When Sr2Ca2In2N (I41/amd) is calculated with r2SCAN meta-GGA, the free-carrier plasma frequency is 2.42 eV, the r.m.s. Fermi speed is 3.76 ×10⁵ m/s, the figure of merit ρ_0λ is 34.6 ×10⁻¹⁶ Ω m², the ħω_p,min is 0.51 eV, the highest plasma frequency ω_p in any direction is 2.94 eV and the resistivity scaling figure of merit ρλ for the best axis is 23.4 ×10⁻¹⁶ Ω m². When LiBaAs (P-6m2, no. 187) is calculated with r²SCAN+rVV10, the average Bader volume of Li is 4.0 Å³, the average Bader volume of Ba is 30.3 Å³ and the average Bader volume of As is 46.0 Å³. When Ni5GaB2 (Immm) is calculated with r2SCAN meta-GGA, the Ga-site V_zz is -4.18 ×10²¹ V/m², the asymmetry parameter η of the Ga EFG tensor is 0.19, the Ga NQCC (absolute value) is 17.3 MHz, the position of the highest-frequency peak in the gallium NQR spectrum is 8.69 MHz, the B-site V_zz is -0.31 ×10²¹ V/m² and the asymmetry parameter η of the B EFG tensor is 0.25. We ran r²SCAN+rVV10 on C11H12Cl2N2OS2 (P-1, no. 2) and found that its shortest C–H distance is 1.08 Å, its shortest C–O distance is 1.23 Å, its shortest C–N distance is 1.29 Å, its smallest carbon–carbon separation d_min is 1.39 Å, its shortest C–Cl distance is 1.72 Å and its shortest C–S distance is 1.74 Å. When AgSn3Cl7 (P21, no. 4) is calculated with r²SCAN+rVV10, the formation enthalpy is -1.1 eV per atom. We ran r2SCAN meta-GGA on V11Al (Immm, no. 71) and found that its ρλ product along the least favorable axis is 18.5 ×10⁻¹⁶ Ω m². We ran r2SCAN meta-GGA on CaCu3Zn2 (Cmcm) and found that its V/N is 16 Å³/atom. When Er2Rh3Si (R-3m, no. 166) is calculated with r2SCAN meta-GGA, the N(E_F) is 0.49 per eV per atom.